Simulation summary

formula & system & theory & remark & result \\
\hline
amorphous TiO₂ (4.1 OH/nm²) after the reaction Ru(dmbd)(CO)₃ → Ru(dmbd)(CO)₂* + CO & reaction Ru(dmbd)(CO)2* + H2 → Ru(dmbd)(CO)2(H2) (which leaves the surface), supercell area 1.46 nm², p_gas = 10 Pa & transition-state theory on r²SCAN+rVV10 & not checked against measurements; one patch of a glass that a learned potential made & base-10 logarithm of the per-site net rate in s⁻¹ at 150 °C, assuming no competing reactions -1.0; base-10 logarithm of the per-site net rate in s⁻¹ at 250 °C, assuming no competing reactions 0.0; base-10 logarithm of the per-site net rate in s⁻¹ at 350 °C, assuming no competing reactions 0.7; base-10 logarithm of the per-site net rate in s⁻¹ at 450 °C, assuming no competing reactions 1.2 \\
Si(100)-(2×1):Cl with one Cl per dimer atom & reaction BCl3 → BCl2* + Cl* (opening one of the surface's Si-Si bonds), supercell area 1.18 nm², p_gas = 10 Pa & transition-state theory on rev-vdW-DF2//r²SCAN+rVV10 & this method missed its lab check on sticking probabilities; the product can fall back, so it assumes a further step that takes 1 s & base-10 logarithm of the per-site net rate in s⁻¹ at 150 °C, assuming no competing reactions -32.5; base-10 logarithm of the per-site net rate in s⁻¹ at 250 °C, assuming no competing reactions -28.6; base-10 logarithm of the per-site net rate in s⁻¹ at 350 °C, assuming no competing reactions -25.9; base-10 logarithm of the per-site net rate in s⁻¹ at 450 °C, assuming no competing reactions -24.0 \\
a-Si₃N₄ with 4.3 NH₂/nm² and 4.3 NH/nm² & reaction OctPO3H2 → C8H18O3P* + H* (by O-H scission, opening one of the surface's Si-N bonds; OctPO3H2 = octylphosphonic acid), supercell area 2.33 nm², p_gas = 10 Pa & transition-state theory on HSE06-D3(BJ)//r²SCAN+rVV10 & r2SCAN+rVV10 missed its lab check on sticking probabilities; a higher saddle may lie on the way; its edge-sharing tetrahedra may be unusually reactive; one patch of a glass that a learned potential made; the product can fall back, so it assumes a further step that takes 1 s; the slab has a lower form & base-10 logarithm of the per-site net rate in s⁻¹ at 150 °C, assuming no competing reactions 0.8; base-10 logarithm of the per-site net rate in s⁻¹ at 250 °C, assuming no competing reactions 0.8; base-10 logarithm of the per-site net rate in s⁻¹ at 350 °C, assuming no competing reactions -0.4; base-10 logarithm of the per-site net rate in s⁻¹ at 450 °C, assuming no competing reactions -2.7 \\
a-SiO₂ with an OH site density of 4.1 sites/nm² & reaction Ru(PhEt)(Et-chd) → Ru(PhEt)* + Et-chd (Ru(PhEt)(Et-chd) = (1-ethyl-1,4-cyclohexadiene)(ethylbenzene)ruthenium) at a full inhibitor layer of (dimethylamino)trimethylsilane (bound by SiMe3(NMe2) + H* → SiC3H9* + C2H7N; 2.8 per nm²), supercell area 1.45 nm², p_gas = 10 Pa & transition-state theory on HSE06-D3(BJ)//r²SCAN+rVV10 & not checked against measurements; a higher saddle may lie on the way; crowded by its periodic images; from a constrained structure, not a true saddle; one patch of a glass that a learned potential made; other bonds change too; the constraint may raise the top; the slab has a lower form; the top is only rough; with estimated vibrations & base-10 logarithm of the per-site net rate in s⁻¹ at 150 °C, assuming no competing reactions -41.5; base-10 logarithm of the per-site net rate in s⁻¹ at 250 °C, assuming no competing reactions -34.0; base-10 logarithm of the per-site net rate in s⁻¹ at 350 °C, assuming no competing reactions -28.9 \\
bare Ru(0001) & reaction Hf(NMe2)4 → C8H23HfN4* + H* (by C-H scission; Hf(NMe2)4 = tetrakis(dimethylamido)hafnium) at a full inhibitor layer of methoxytrimethylsilane (bound by SiMe3(OMe) → SiC4H11O* + ½ H2; 2.5 per nm²), less one molecule per cell,, 1.57 nm² cell, gas at 10 Pa & transition-state theory on rev-vdW-DF2//r²SCAN+rVV10 & not checked against measurements; a higher saddle may lie on the way; an unconfirmed saddle; assumes that the H is carried off; no path to this product was searched; the inhibitors move aside, over an unknown barrier; with estimated vibrations & base-10 logarithm of the per-site net rate in s⁻¹ at 150 °C, assuming no competing reactions 2.7; base-10 logarithm of the per-site net rate in s⁻¹ at 250 °C, assuming no competing reactions 0.9; base-10 logarithm of the per-site net rate in s⁻¹ at 350 °C, assuming no competing reactions -0.3 \\
Cu₂O(100) with 5.6 bridging OH per 100 Å² (model for the native oxide on copper) & reaction OH* + EtOH → OEt* + H2O (EtOH = ethanol), supercell area 1.43 nm², p_gas = 10 Pa & transition-state theory on rev-vdW-DF2//r²SCAN+rVV10 & this method missed its lab check on sticking probabilities; a lower path may exist & base-10 logarithm of the per-site net rate in s⁻¹ at 150 °C, assuming no competing reactions -1.6; base-10 logarithm of the per-site net rate in s⁻¹ at 250 °C, assuming no competing reactions -1.4; base-10 logarithm of the per-site net rate in s⁻¹ at 350 °C, assuming no competing reactions -1.2; base-10 logarithm of the per-site net rate in s⁻¹ at 450 °C, assuming no competing reactions -1.0 \\
bare molybdenum(110) & reaction Mo(NtBu)2(NMe2)2 → Mo(NtBu)2(NMe2)* + NMe2* (Mo(NtBu)2(NMe2)2 = bis(tert-butylimido)bis(dimethylamido)molybdenum) at a full inhibitor layer of pyridine (bound by pyridine → C5H4N* + ½ H2; 4.6 per nm²), supercell area 1.54 nm², p_gas = 10 Pa & transition-state theory on optB88-vdW//r²SCAN+rVV10 & not checked against measurements; from a constrained structure, not a true saddle; the final products' energy is unknown; with estimated vibrations & base-10 logarithm of the per-site net rate in s⁻¹ at 150 °C, assuming no competing reactions -48.5; base-10 logarithm of the per-site net rate in s⁻¹ at 250 °C, assuming no competing reactions -40.6; base-10 logarithm of the per-site net rate in s⁻¹ at 350 °C, assuming no competing reactions -35.3 \\
bare Cu(111) & reaction Ru(EtCp)2 → Ru(EtCp)* + EtCp* (Ru(EtCp)2 = bis(ethylcyclopentadienyl)ruthenium) at a full inhibitor layer of butylamine (bound by BuNH2 → C4H10N* + ½ H2; 6.1 per nm²), 1.48 nm² cell, gas at 10 Pa & transition-state theory on rev-vdW-DF2//r²SCAN+rVV10 & not checked against measurements; a surface atom is drawn up, over an unknown barrier; from a constrained structure, not a true saddle; its electronic state is in doubt; the final products' energy is unknown; with estimated vibrations & base-10 logarithm of the per-site net rate in s⁻¹ at 150 °C, assuming no competing reactions -47.5; base-10 logarithm of the per-site net rate in s⁻¹ at 250 °C, assuming no competing reactions -38.5; base-10 logarithm of the per-site net rate in s⁻¹ at 350 °C, assuming no competing reactions -32.4 \\
amorphous Al2O3 with 7.2 OH per nm² & reaction C4H10O3P* + H* → C4H10 + HO3P* at a full inhibitor layer of butylphosphonic acid (bound by BuPO3H2 + OH* → PC4H10O3* + H2O; 5.4 per nm²), 1.11 nm² cell & transition-state theory on HSE06-D3(BJ)//r²SCAN+rVV10 & r2SCAN+rVV10 missed its lab check on layers' densities and losses; a higher saddle may lie on the way; one patch of a glass that a learned potential made; other bonds change too; the loss may only thin the layer; the slab has a lower form; with estimated vibrations & base-10 logarithm of the per-site net rate in s⁻¹ at 150 °C, assuming no competing reactions -28.5; base-10 logarithm of the per-site net rate in s⁻¹ at 250 °C, assuming no competing reactions -20.5; base-10 logarithm of the per-site net rate in s⁻¹ at 350 °C, assuming no competing reactions -15.2; base-10 logarithm of the per-site net rate in s⁻¹ at 450 °C, assuming no competing reactions -11.3 \\
a-HfO₂ with an OH site density of 6.7 sites/nm² & reaction C3H7Cl2Si* + H2O → C3H8Cl2OSi + H* at a full inhibitor layer of trichloro(propyl)silane (bound by Si(nPr)Cl3 + H* → SiC3H7Cl2* + HCl; 2.5 per nm²), supercell area 1.19 nm², p_gas = 10 Pa & transition-state theory on optB88-vdW//r²SCAN+rVV10 & r2SCAN+rVV10 missed its lab check on layers' densities and losses; a higher saddle may lie on the way; a lower path may exist; one patch of a glass that a learned potential made; other bonds change too; the loss may only thin the layer; with estimated vibrations & base-10 logarithm of the per-site net rate in s⁻¹ at 150 °C, assuming no competing reactions -10.4; base-10 logarithm of the per-site net rate in s⁻¹ at 250 °C, assuming no competing reactions -8.4; base-10 logarithm of the per-site net rate in s⁻¹ at 350 °C, assuming no competing reactions -7.0; base-10 logarithm of the per-site net rate in s⁻¹ at 450 °C, assuming no competing reactions -6.0 \\
clean TiN (100) facet & reaction WCl5 → WCl4* + Cl* at a full inhibitor layer of aniline (bound by aniline → C6H6N* + ½ H2; 4.5 per nm²), less one molecule per cell,, supercell area 1.78 nm², p_gas = 10 Pa & transition-state theory on optB88-vdW//r²SCAN+rVV10 & not checked against measurements; from a constrained structure, not a true saddle; the adsorbed precursor is ionized, so this holds only at about one per cell; with estimated vibrations & base-10 logarithm of the per-site net rate in s⁻¹ at 250 °C, assuming no competing reactions 4.1; base-10 logarithm of the per-site net rate in s⁻¹ at 400 °C, assuming no competing reactions 4.0; base-10 logarithm of the per-site net rate in s⁻¹ at 550 °C, assuming no competing reactions 4.0 \\
amorphous WO3 with 4.1 OH per nm² (a model of tungsten's native oxide) & reaction BuPO3H2 → O2P(OH)Bu* + H* (by O-H scission; BuPO3H2 = butylphosphonic acid), 1.46 nm² cell, gas at 10 Pa & transition-state theory on ωB97M-V//r²SCAN+rVV10 & r2SCAN+rVV10 missed its lab check on sticking probabilities; a lower path may exist; one patch of a glass that a learned potential made; the product can fall back, so it assumes a further step that takes 1 s; the product is barely a minimum; with estimated vibrations & base-10 logarithm of the per-site net rate in s⁻¹ at 150 °C, assuming no competing reactions -7.4; base-10 logarithm of the per-site net rate in s⁻¹ at 250 °C, assuming no competing reactions -6.9; base-10 logarithm of the per-site net rate in s⁻¹ at 350 °C, assuming no competing reactions -8.4; base-10 logarithm of the per-site net rate in s⁻¹ at 450 °C, assuming no competing reactions -9.6 \\
bare tungsten(110) & reaction Ru(EtCp)(dmpd) → C14H19Ru* + H* (by C-H scission; Ru(EtCp)(dmpd) = (2,4-dimethylpentadienyl)(ethylcyclopentadienyl)ruthenium), supercell area 1.13 nm², p_gas = 10 Pa & transition-state theory on r²SCAN+rVV10 & this method missed its lab check on sticking probabilities; crowded by its periodic images; from a constrained structure, not a true saddle; other bonds change too; the adsorbed molecule has a nearly broken bond; with estimated vibrations & base-10 logarithm of the per-site net rate in s⁻¹ at 150 °C, assuming no competing reactions -11.3; base-10 logarithm of the per-site net rate in s⁻¹ at 250 °C, assuming no competing reactions -6.3; base-10 logarithm of the per-site net rate in s⁻¹ at 350 °C, assuming no competing reactions -3.0; base-10 logarithm of the per-site net rate in s⁻¹ at 450 °C, assuming no competing reactions -0.6 \\
Si₀.₅Ge₀.₅(100)-(2×1):H (1 H per dimer atom) & reaction Ge-H* + SiH3Me → Ge-SiH2Me* + H2 (SiH3Me = methylsilane), supercell area 1.22 nm², p_gas = 10 Pa & transition-state theory on ωB97M-V//r²SCAN+rVV10 & r2SCAN+rVV10 missed its lab check on sticking probabilities; one random arrangement of the alloy & base-10 logarithm of the per-site net rate in s⁻¹ at 150 °C, assuming no competing reactions -22.3; base-10 logarithm of the per-site net rate in s⁻¹ at 250 °C, assuming no competing reactions -17.7; base-10 logarithm of the per-site net rate in s⁻¹ at 350 °C, assuming no competing reactions -14.5; base-10 logarithm of the per-site net rate in s⁻¹ at 450 °C, assuming no competing reactions -12.2 \\